First-principles data

[r2SCAN+D3(BJ)] monoclinic CdF₄H₂ (space group #12) (remark: doubtful): lowest optical phonon at the zone centre (negative if imaginary) = 94.99 cm⁻¹
[r2SCAN] hexagonal CoFePt (space group #194), at 1.5 GPa: magnetic moment = 1.72 μB per atom
[r2SCAN] orthorhombic BaHg₄La₂ (space group #71): density of states within about 0.2 eV of the Fermi level = 0.900 states/eV per atom
[PBEsol] trigonal Al₃Ge₂O₁₄Sr₃Ta (space group #150): bulk modulus = 100 GPa
[HSE06] orthorhombic Pd₃S (space group #63): calculated band gap = 0.00 eV
[SCAN+rVV10] triclinic ordered HfPtZn₀.₇₅Cd₀.₂₅ (space group #2), (010) biaxial strain, ε = +2.4%: density of states within about 0.4 eV of the Fermi level = 0.400 states/eV per atom
[HSE06] rhombohedral Ag₃CuSe₂ (space group #166): calculated smallest direct gap = 2.287 eV
[SOGGA] hexagonal AlB₃Ga₂N₆ (space group #189) (remark: doubtful): hole mass (harmonic mean over directions) = 0.689 m_e
[SevenNet-l3i5 (machine-learned potential)] rhombohedral Ir₃Zn₄ (space group #166): elastic constant C44 = 39.17 GPa, Poisson's ratio (Hill average) = 0.371, longitudinal speed of sound in a polycrystal = 4.394 km/s, transverse speed of sound in a polycrystal = 1.989 km/s, elastic Debye temperature = 268.2 K
[HSE06+D3] triclinic C₁₆H₄F₆P₂Se₂ (space group #2), at 1.5 GPa: volume = 11.9 Å³ per atom
[SevenNet-l3i5 (machine-learned potential)] RbKAuP (space group P21/m): lowest optical phonon at the zone centre (negative if imaginary) = 38.33 cm⁻¹
[r2SCAN] monoclinic AsIn₂N₈PZn₄ (space group #6) (remark: doubtful): hole mass (harmonic mean over directions) = 1.032 m_e
[HSE06] monoclinic Ca₅P₈ (space group #12), (001) biaxial strain, ε = +2%: calculated band gap = 1.98 eV
[PBEsol] Li2Ga2Se3S (space group Fmm2): calculated smallest direct gap = 1.726 eV
[HSE06] rhombohedral Co₂MgRhSc₄ (space group #166): formation energy = -0.35 eV per atom
[HSE06] trigonal AlAu₆La₂ (space group #164), -0.8% axial strain in the [0001] direction: volume = 21.7 Å³ per atom
[AM05] tetragonal ordered YSc₀.₅In₀.₅N₂ (space group #119): electron effective mass = 0.30 electron masses
[HSE06] monoclinic Ag₂Au₂Sn (space group #15): formation energy = -0.07 eV per atom
[TM] Mg2Zn3Se3Te2 (space group R3m): electron effective mass = 0.13 electron masses
[MACE-MPA-0 (machine-learned potential)] tetragonal ordered MgW₀.₅Mo₀.₅ (space group #99): elastic constant C44 = 33.03 GPa, Poisson's ratio (Hill average) = 0.310, longitudinal speed of sound in a polycrystal = 4.541 km/s, transverse speed of sound in a polycrystal = 2.383 km/s, elastic Debye temperature = 302.4 K
[r2SCANh] monoclinic Pb₅SrTe₆ (space group #12): calculated smallest direct gap = 1.775 eV
[MACE-MPA-0+D3(BJ) (machine-learned potential)] CsLiO8BrCl (space group R3m): shear modulus (Hill average) = 5.42 GPa, Young's modulus (Hill average) = 14.65 GPa, elastic constant C11 = 26.95 GPa, elastic constant C12 = 18.74 GPa, elastic constant C13 = 10.67 GPa, elastic constant C33 = 19.77 GPa
[r2SCAN+D3(BJ)] monoclinic ruthenium tetroxide (RuO₄) (space group #15), (001) biaxial strain, ε = -1%: lattice constant a = 9.052 Å, lattice constant b = 4.264 Å, lattice constant c = 8.297 Å, density = 3.824 g/cm³, mean distance to the nearest neighbour = 1.688 Å, shortest distance from O to its first shell of neighbours = 1.688 Å; vs experimental value: unstrained RuO4 (monoclinic, C2/c): density 3.29 g/cm³ (relative density)
[HISS] ZrVS3Se (space group Pm), +0.75% uniaxial strain along [010] (remark: doubtful: the run may have ended in a false, metastable or unconverged electronic or spin state): magnetic moment = 0.20 μB per atom